{"compound": "rhombohedral Fe4 Rh3", "space_group": "R-3m", "method": "r2SCAN meta-GGA", "elastic shear modulus [GPa]": 55, "elastic modulus (E) [GPa]": 152}
{"compound": "(001)-oriented monoclinic potassium dititanate surface", "space_group": "C2/m", "method": "r2SCAN+rVV10", "surface formation energy [J/m^2]": 0.5}
{"compound": "triclinic nickel metavanadate", "method": "r2SCAN+U", "OH* binding free energy ΔG_OH [eV]": 2.58, "overpotential for water oxidation to O₂ [V]": 1.35, "ΔG(OH* → O*) [eV]": 2.36}
{"compound": "tetragonal Ag2 Ti3", "space_group": "I4/mmm", "method": "r2SCAN meta-GGA", "total magnetic moment per atom [μB/atom]": 0.1}
{"compound": "tetragonal Ga2 O6 Sr3", "space_group": "I4/mmm", "method": "an optimally tuned hybrid (PBE-based, with a spin-orbit correction)", "min. direct gap minus E_g (optimally tuned hybrid DFT) [eV]": 0.68}
{"compound": "trigonal Al1 C1 Hf1 Nb1", "space_group": "P-3m1", "method": "r2SCAN meta-GGA", "relative area of the {0001} form in the equilibrium morphology [%]": 15.1}
{"compound": "cubic Ca1 Cu3 Ir4 O12", "space_group": "Im-3", "method": "r2SCAN meta-GGA", "enthalpy of formation [eV per atom]": -1.1}
{"compound": "HfNbSb", "space_group": "I4/mmm", "method": "r2SCAN meta-GGA", "density [g/cc]": 10.42, "energy relative to competing phases [meV per atom]": -12, "atomization energy per atom [eV per atom]": 5.60, "N(E_F) [per eV per atom]": 0.51}